Computed values

PET-MAD-S 1.6 (machine-learned potential) gives tetragonal Sc2AuIn (space group P4/mmm) a softest optical mode frequency at q = 0 (negative if unstable) of 65.33 1/cm.

r²SCAN predicts that orthorhombic BeCd2O3 (space group Imm2) (under biaxial strain of -0.8% in the (001) plane) has a softest optical mode frequency at q = 0 (negative if unstable) of 63.17 1/cm.

vdW-DF2 predicts that CaCdZn2S4 (space group Amm2) has a softest optical mode frequency at q = 0 (negative if unstable) of 48.53 1/cm.

r²SCAN gives cubic KLiO (space group F-43m) (fixed LiAgO cell) a softest optical mode frequency at q = 0 (negative if unstable) of 256.6 1/cm.